First-principles data

KTlO (C2/m) (-1.2% uniaxial strain along [010]) was studied in PBEsol, where its longest distance from Tl to its first shell of neighbours equals 2.413 Å and its mean transverse strain equals 0.295 %.